Simulation summary

Formula & Space group & Theory & Result \\
\hline
KIF$_6$ & R-3, rhombohedral & r²SCAN & electrons per atom (filled shells, K 3p) 6.0; band centre from the valence band top (filled shells, K 3p) -10.95 eV; electrons per atom (filled shells, I 5p) 1.7; band centre from the valence band top (filled shells, I 5p) -6.75 eV; electrons per atom (filled shells, F 2p) 5.5; band centre from the valence band top (filled shells, F 2p) -3.46 eV \\
CsPb2NpCl8 & P-1 & r2SCAN+U & electrons per atom (filled shells, Np 5f) 4.2; band centre from the valence band top (filled shells, Np 5f) -0.29 eV; electrons per atom (filled shells, Cl 3p) 5.5; band centre from the valence band top (filled shells, Cl 3p) -2.91 eV \\
C$_{26}$H$_{18}$N$_6$O$_{12}$ & P-1, triclinic & r2SCAN+rVV10 & electrons per atom (filled shells, C 2p) 2.6; band centre from the valence band top (filled shells, C 2p) -4.87 eV; electrons per atom (filled shells, H 1s) 0.6; band centre from the valence band top (filled shells, H 1s) -5.95 eV; electrons per atom (filled shells, O 2p) 4.5; band centre from the valence band top (filled shells, O 2p) -3.09 eV \\
Tutton salt Tl$_2$Cu(SeO$_4$)$_2$·6H$_2$O & - & r2SCAN+U & electrons per atom (filled shells, Tl 6s) 2.0; band centre from the valence band top (filled shells, Tl 6s) -2.37 eV; electrons per atom (filled shells, Tl 6p) 0.5; band centre from the valence band top (filled shells, Tl 6p) -2.51 eV; electrons per atom (filled shells, Cu 3d) 9.2; band centre from the valence band top (filled shells, Cu 3d) -3.12 eV \\